Computed values

## a regular Hf-O bond near the interface of amorphous HfO2 on amorphous InGaZn4O7, 1.7 Å into the amorphous HfO2 from interface 2, total charge 0, reaction: among the atoms of Hf-O + HF, a step that breaks In-F, Zn-F, Hf-O, Hf-O and O-H and forms Zn-O, O-H, Hf-F and Hf-F
HISS results
remark: one path at one site in one model; not checked against measurements
energy of the final state relative to the initial state: 1.04 eV

## isolated neutral V–Hf atom pair, lowest electronic state found, head-on collision, vs. center-of-mass energy
scalar-relativistic CCSD(T) results
remark: not checked against measurements; lacks spin-orbit coupling, which matters here
r_min(E = 30 eV): 1.275 Å
r_min(E = 100 eV): 1.042 Å